## clean hexagonal La2O3(0001), band of the Mo-Cl stretch of Cl bonded to Mo (mixed with the La-O stretch of O bonded to La and Mo; one mode per cell) at the reacting site after the step MoO2Cl2 → MoO2Cl* + Cl*, 1.2 nm² supercell
rev-vdW-DF2 results
remark: the product may have lower forms
mean bond length ⟨r⟩ of the stretching bonds: 2.290 Å

## amorphous SiO2 with a surface OH density of 4.1 nm⁻², reaction (O)2Al(OiPr)* + H2O → (O)2Al(OH)* + iPrOH (co-reactant's ligand exchange; following O-H* + AlMe2(OiPr) → O-AlMe(OiPr)* + CH4 and then O-H* + O-AlMe(OiPr)* → (O)2Al(OiPr)* + CH4; the grafted Al is bonded to two O, one OH and one Si of the surface), 1.45 nm² surface cell
HSE06-D3(BJ)//r2SCAN+rVV10 results
remark: not checked against measurements; one patch of a glass that a learned potential made
energy of reaction ΔE_r (reactants and products both separated): 0.32 eV
reaction energy from separated reactants to separated products at the most favorable site found: 0.09 eV
ΔE (separated reactants → adsorbed products, before desorption): -1.49 eV
ΔE_des (gaseous product): 1.81 eV

## amorphous In-Zn-O with In:Zn = 2:1, O atom (bonded to 2 In and 2 Zn; to 3 In and 1 Zn without the defect; 1.64 Å from the defect) at an O vacancy (charge +2; the missing O was bonded to 1 In and 3 Zn; nearest metals Zn at 1.9 Å, Zn at 2.3 Å, Zn at 2.4 Å, In at 2.5 Å and In at 3.3 Å)
HSE06 on r2SCAN geometries results
remark: such values missed their lab check; a learned potential made the glass
¹⁷O quadrupole coupling constant (C_Q): -2.77 MHz

## reaction AlH3(N(CH3)3)* → AlH3* + N(CH3)3* on Al-terminated γ-TiAl(110) precovered with 3.7 N(CH3)2 per nm², 1.37 nm² surface supercell
rev-vdW-DF2 results
remark: this method missed its lab check on clean surfaces' barriers; the barrier may be far too high, as the path may not begin at the reactant's lowest pose; the layer rearranges into a higher form than its reference, and a lower one may exist; the barrier may be far too high, as the top wasn't joined to the reactant; no saddle, as the path falls straight to the products
highest energy on the proposed pathway, relative to the vapor-phase reactant: -0.74 eV

## alpha-Ge, magnesium at a substitutional site (Mg_Ge), at the measured lattice, charge -1, spin 1/2, about Cs symmetry, nucleus: Ge with 4 Ge at 2.42 to 2.45 Å, 2.42 Å from the atom with the most spin
r2SCAN on HSE06 geometries results
remark: not fully relaxed; probably depends on the cell's size; sensitive to the k-mesh; the isotropic part lacks core polarization
a_iso(⁷³Ge): 0.55 MHz
⁷³Ge axial hyperfine parameter b (defined by A∥ = a + 2b): -0.79 MHz

## rutile GeO2, molybdenum substituting for germanium (Mo_Ge), total spin moment of 1 μB in the +1 charge state and 2 μB in the 0 charge state
r²SCAN results
remark: such energies were too low in their lab check
E_abs for electron photoemission to the conduction band from q = 0 (vertical): 1.49 eV
vertical transition energy for radiative hole capture, initial charge state 0: 1.02 eV

## gas-phase dissociation SeMe(OSiMe3)⁻ → SeMe + OSiMe3⁻
ωB97M-V//ωB97X-D3(BJ) results
remark: not checked against measurements
reaction energy for dissociation at 0 K: 0.59 eV

## O vacancy near the SiO2/Si0.75Ge0.25(110) interface, with Si0.75Ge0.25 strained to Si, z = 3.4 Å into a-SiO2 (z = 0 at interface 2), bonding neighbors: 2 Si
HSE06 results
remark: one site in one model; the carrier is trapped on other atoms nearby; its rebonding leaves an atom further out short of a bond; this method missed its lab check
effective correlation energy U_eff at charge state +1: -1.21 eV

## bare (-111)-oriented monoclinic HfO2 surface, one impact of a neutral 25 eV F atom, normally incident, aimed 0.80 Å from O at depth 1.2 Å and 1.59 Å from Hf at depth 1.2 Å, substrate temperature 0 K, depths relative to the highest substrate atom, negative above it
r2SCAN molecular dynamics results
remark: one trajectory, not a mean
instantaneous penetration depth of the projectile at 0.6 fs: -2.46 Å
instantaneous penetration depth of the projectile at 4.5 fs: -1.83 Å
instantaneous penetration depth of the projectile at 8.4 fs: -1.20 Å
instantaneous penetration depth of the projectile at 12.3 fs: -0.57 Å
instantaneous penetration depth of the projectile at 16.3 fs: 0.06 Å
instantaneous penetration depth of the projectile at 21.2 fs: 0.66 Å

## BCl3 adsorbed on bare InAs(110), coverage 0.64 per nm², intact
ωB97M-V//r2SCAN+rVV10 results
remark: the same calculation in r2SCAN+rVV10 missed its lab check
binding energy to the surface (negative if bound): -1.15 eV

## Ni2Al3 in P-3m1, D513 structure, in tension along [0001], other stresses relaxed
r²SCAN results
stiffness of the softest long-wavelength acoustic mode at a tensile strain of 17.5%: 26.0 GPa

## wurtzite GaN with Zn on 12.5% of the cation sites and Ge on 12.5% of the cation sites, stress-free, one quasi-random Ga36Zn6Ge6N48 cell
r2SCAN+rVV10 results
theoretical density: 6.112 g/cm³
effective polar phonon frequency perpendicular to c: 537 cm^-1
effective polar phonon frequency along the c axis: 516 cm^-1

## Al diffusion along the Mo Σ13(510)[001] symmetric tilt GB (bcc)
GGA-PBEsol results
remark: the same calculation in r2SCAN missed its lab check
ΔE_sub of Al relative to the most stable Al state there: 0.00 eV
excess energy of the Al_Mo–V_Mo defect complex over the most favorable Al state there: 1.18 eV
energy of the Al interstitial/interstitialcy relative to the lowest-energy Al configuration there: 0.82 eV

## polar orthorhombic (Pca21) ZrO2 with Al on 3.12% of the cation sites and Cl on 1.56% of the anion sites, stress-free, one quasi-random Zr31AlO63Cl cell
LDA results
average low-frequency dielectric constant at constant strain: 24.9
static dielectric tensor component ε_11 at fixed strain, with 1 along the long axis a: 20.8
ε_22^S (static): 26.8
ε_33^S (static, polar axis c): 27.0

## the reaction HCl* → Cl* + H* on Al-terminated RuAl(100) precovered with 5.6 Cl per nm², 1.07 nm² cell
r2SCAN+rVV10//rev-vdW-DF2 results
remark: not checked against measurements; an adsorbed state may be short-lived; the search may have missed a lower arrangement of the layer
energy of reaction with all species adsorbed separately: -1.12 eV

## fivefold site on the (100) surface of ScF3, reaction Sc* + 3 F* + CH3CN(g) → Sc vacancy + ScF3(CH3CN)(g) at a top Sc atom (originally bonded to 5 F), surface unit cell of 1.62 nm²
r2SCAN+rVV10 results
remark: not checked against measurements; includes a rearrangement of the surface; the vacancy's form may be peculiar to r2SCAN+rVV10
net reaction energy per atom removed: 4.11 eV

## 3C-SiC, zinc substituting for silicon (Zn_Si), 3C polytype, charge +1, spin 3/2, about Td symmetry, nucleus: C with 3 Si at 1.87 Å and 1 Zn at 2.07 Å, with the most spin, mean of 4 alike
HSE06 results
carbon-13 contact hyperfine coupling: 11.9 MHz
dipolar part of the ¹³C hyperfine interaction, (A∥ − A_iso)/2: 12.7 MHz
Voronoi spin population of the atom: 0.438 electrons
site-projected net spin of s character (PAW sphere): 0.013 electrons
p-orbital spin population in the atom's PAW sphere: 0.242 electrons

## O vacancy near the interface in Al2O3/SiO2/Si(001), 2.2 Å deep in a-SiO2 beyond interface no. 3 (second interface of SiO2 with Al2O3), 1 Al and 1 Si around the site
HSE06 results
remark: one site in one model; one charge is only metastable; this method missed its lab check; includes rebonding
ΔQ between the relaxed geometries of charge states +2 and 0: 13.7 amu^½ Å

## the reaction N(CH3)2* → CH3NCH2* + H* on Si-terminated Mo3Si(110) precovered with 11.8 Si per nm², 1.35 nm² cell
RPBE//rev-vdW-DF2 results
remark: the barrier may be too low, as DFT didn't follow the whole path
ΔE_a,app (covered − clean), with gas-phase reference states: 0.08 eV

## corundum (Al2O3), zinc–magnesium defect pair (Zn_Al–Mg_Al), charge -1, spin 1/2, about C1 symmetry, nucleus: Al with 6 O at 1.86 to 1.97 Å, 1.86 Å from the atom with the most spin
DD-PBE0 on HSE06 geometries results
remark: HSE06, which gave the structure, may spread the hole too far; the isotropic part lacks core polarization
isotropic hyperfine parameter a for ²⁷Al: -16.9 MHz
axial part b of the aluminum-27 hyperfine interaction (A∥ = A_iso + 2b): 0.93 MHz

## In-Ga-Zn oxide (amorphous, 10:1:1 metal atomic ratio), O atom (bonded to 3 In; 3.93 Å from the defect) at an O vacancy (charge 0; the missing O was bonded to 4 In; nearest metals In at 1.8 Å, In at 2.0 Å, In at 2.4 Å, In at 2.7 Å and In at 3.9 Å)
HSE06 on r2SCAN geometries results
remark: such values missed their lab check; a learned potential made the glass
¹⁷O quadrupole coupling constant (C_Q): 3.46 MHz

## hexagonal GaN, interstitial tantalum (Ta_i), defects of charge +3, no scattering by free electrons or holes, mean over crystal directions
HSE06 (partly with r2SCAN force constants) + T-matrix and Boltzmann transport results
remark: the same calculation in r2SCAN missed its lab check on dopants that give free carriers; the defect's scattering is probably a little low; rough, as it's largely extrapolated to long waves; rough, as a distortion around the defect is nearly unstable
κ_L at 300 K with 1 × 10²¹ defects/cm³: 9.78 W/(m·K)

## gaseous CClI3, name: chlorotriiodomethane
binary-encounter-Bethe (BEB) theory on G0W0 levels//ωB97X-D3(BJ) results
remark: not checked against measurements
electron impact energy at maximum σ_ion: 57 eV

## Hf1 O4 Zr1 in No. 7, tungsten–magnesium defect pair (W_Hf–Mg_Hf), polar orthorhombic phase, alternating Hf/Zr (001) layers, charge state +1, S = 1/2, approximately C1 symmetry
r2SCAN on HSE06 geometries results
N↑ − N↓ summed over all Hf atoms: -0.01 electrons
N↑ − N↓ summed over all Mg atoms: -0.01 electrons
N↑ − N↓ summed over all O atoms: 1.04 electrons
N↑ − N↓ summed over all W atoms: 0.00 electrons
N↑ − N↓ summed over all Zr atoms: -0.02 electrons

## amorphous Ga-Zn-O with Ga:Zn = 2:1, O atom (bonded to 1 Ga and 2 Zn; 2.76 Å from the defect) at an O vacancy holding two H (charge +2; as one H on metal and a hydroxyl; the missing O was bonded to 2 Ga and 1 Zn; nearest metals Ga at 1.8 Å, Ga at 1.9 Å, Zn at 3.2 Å, Ga at 3.4 Å and Ga at 3.5 Å)
HSE06 on r2SCAN geometries results
remark: such values missed their lab check; a learned potential made the glass
¹⁷O quadrupole coupling constant (C_Q): -2.38 MHz

## cubic BN (F-43m) with Be on 6.25% of the B sites (5.3×10²¹ cm⁻³), periodic array of neutral dopants, at the undoped r2SCAN lattice, no spin-orbit coupling
r²SCAN results
remark: the same calculation in HSE06 missed its lab check
m*_h,opt: 0.811 m0
unscreened plasma frequency: 3.01 eV

## monoclinic HfO2(010) film with W(110) top and bottom electrodes and 5.6 × 10¹⁴ cm⁻² of extra oxygen, W atom (bonded to 1 H at 1.87 Å and 10 W at 2.61 to 3.27 Å; bonded to the added H; in the electrode's outer plane) at H on O's site (1.8 Å into the monoclinic HfO2(010) from the electrode's outer plane) in a stack
r2SCAN ΔSCF results
remark: atoms' shifts narrowly missed their lab check; one small model of the interface; includes a wider rearrangement of the stack
W 4f7/2 core-electron binding energy (CEBE) from the Fermi level, with one-line calibration to experiment: 30.72 eV
W 4f core-level shift relative to the mean binding energy inside the defect-free electrode: -0.37 eV

## B1 ZrN, nickel substituting for zirconium (Ni_Zr)
GGA-PBEsol results
remark: not checked against measurements
V_rel: -0.8 Å^3
slope of the defect formation energy versus biaxial strain in the (001) plane (tensile positive): 22 meV/%
strain coefficient of the formation energy for uniaxial stress along [100], tension positive: 9 meV/%

## N at the Σ19 (116)[1-10] symmetric tilt grain boundary in bcc W, one solute atom per 0.62 nm²
RPBE results
remark: only its sign in r2SCAN was checked against measurements
change in Griffith work of interfacial separation per solute atom (Rice-Wang, negative if embrittling), solute kept at the site where cleavage finds it: -0.49 eV

## bare bixbyite In2O3(111), O atom (bonded to C, and to In of the surface) of intact adsorbed acetic acid, coverage 0.56 per nm²
PBEsol ΔSCF on r2SCAN+rVV10 geometries results
remark: not checked against measurements; at best metastable, as a reacted form is lower
O 1s binding energy minus that of O bonded to C in gaseous AcOH: -2.91 eV

## gaseous SiCl(CH2CH3)3
ωB97X-D3(BJ) results
electric dipole moment: 2.26 D

## clean Al(111) surface, surface Al atom (bonded to 9 Al, and to Si of the adsorbate; 0.1 Å above the adsorbate-free surface's top heavy atom; one of 2 alike) beside the adsorbed product of the step SiH3* → SiH2* + H* (earlier: SiH4 dissociates at its bond to H), coverage 0.91 × 10¹⁴ cm⁻²
r2SCAN on r2SCAN+rVV10 geometries results
remark: the product may have lower forms
Bader effective charge of aluminum in the ground state: 0.60 e
Q_Bader of Al (final state, incl. core-hole charge): -1.16 e
difference between the highest and lowest initial-state Al 2p3/2 shifts of like atoms: 0.20 eV